First-principles data

| compound | symmetry | system | theory | remark | result | measured |
|---|---|---|---|---|---|---|
| Si | P1 | - | r2SCAN | - | a-axis length 9.023 Å; unit cell dimension b 9.008 Å; cell parameter along the c axis 9.968 Å | - |
| BiSbSe2Te | R3m | - | PBEsol | doubtful: it includes the strain energy of another functional's geometry | heat of formation -0.23 eV per atom | - |
| ZrTaIr2Si2 | Pmn21 | - | MACE-MPA-0 (machine-learned potential) | - | lowest q = 0 optical phonon frequency ν_opt (minus sign if imaginary) 88.94 cm^-1 | - |
| BiSb3S2Te4 | Cm | - | PET-OMAD-S (machine-learned potential) | - | heat of formation -0.18 eV per atom | - |
| PbWS4 | I41/a | (001) slab, 15.5 Å film | PBEsol | - | calculated minimum direct energy gap 0.925 eV | - |
| hexagonal ZnSe | - | (11-20) slab, 8.1 Å film | PBEsol+D3(BJ) | - | valence band maximum below the vacuum level 5.86 eV | ZnSe (phase not stated): ionisation energy 6.82 eV (photothreshold) |
| TiMo2 | Fmmm | - | PBE | - | mean atomic volume 15.9 Å³/atom | - |
| rutile TiO2 | - | (100) slab, 11.5 Å film | HSEsol | - | calculated E_gap 3.61 eV | bulk TiO2 (rutile, P42/mnm): band gap 3.05 eV (crystalline) |
| ordered ThAs0.5P0.5 | P4/mmm | - | PBEsol | - | B0 111 GPa | - |
| TiTaC2 | R-3m | W-on-Ti substitution (W_Ti), 1 in 7 | MACE-MPA-0 (machine-learned potential) | - | substitution energy 1.65 eV | - |
| TaSnS2 | P63/mmc | Se-on-S substitution (Se_S), 1 in 16 | SevenNet-l3i5 (machine-learned potential) | - | substitution energy 0.48 eV | - |
| Fe3Pt6NiAg2 | C2/m | - | WC | doubtful: it includes the strain energy of another functional's geometry | mixing energy relative to FePt2Ni and FePt2Ag in the P4/mmm structure 8.289 meV/atom | - |
| ordered Zr0.75Ti0.25O2 | I-42m | - | r2SCAN+D3(BJ) | - | calculated maximum gap around the Fermi energy 3.888 eV; calculated energy gap between occupied and unoccupied states 3.888 eV | - |
| Sr2HfRuO6 | I4/m | - | PBEsol | - | a-axis length 5.616 Å; cell parameter along the c axis 8.038 Å | - |
| ZrP2 | Pnma | (010) slab, 3.5 Å film | RPBE | doubtful: it includes the strain energy of another functional's geometry | surface energy σ 0.89 J/m^2 | - |
| ordered Mg0.5Zn0.5O | P4/mmm | - | PBEsol+D3 | - | mixing energy relative to MgO and ZnO in the Fm-3m structure -6.799 meV/atom | - |
| 6R-CaSi2 | R-3m | (11-20) slab, 9.7 Å film | PBE | - | average nearest-neighbor distance 2.553 Å; vertical distance between the film's topmost and bottommost nuclei 8.241 Å; shortest interatomic distance d_min 2.283 Å | - |
| α-KHF2 | - | (100) slab, 14.0 Å film | PBE0@PBE | - | calculated E_gap 9.78 eV | - |
| ordered Cd0.5Zn0.5O | P3m1 | - | PBE | - | a-axis length 3.420 Å; cell parameter along the c axis 17.22 Å | - |
| B2 RuAl | Pm-3m | neutral Al vacancy, 32-atom cell | PBEsol | - | average displacement of first-nearest-neighbor atoms away from the defect site -0.071 Å; largest host-atom relaxation distance 0.071 Å | - |
| Sc2AlInO6 | R3 | - | r2SCAN | - | direction-averaged hole mass mh (harmonic mean) 1.666 m_e | - |
| YAgO2 | P63/mmc | - | PBEsol0 | - | calculated maximum gap around the Fermi energy 4.707 eV; calculated energy gap between occupied and unoccupied states 4.707 eV | - |
| MoCu2Al | P4/mmm | (110) slab, 5.9 Å film | PBE | - | average DOS within approximately ±0.2 eV of the Fermi level 0.694 states/eV per atom | - |
| ordered CuIn0.5Al0.5O2 | P-3m1 | (10-10) slab, 5.3 Å film | r2SCAN+rVV10 | - | conduction band minimum below the vacuum level 4.14 eV | - |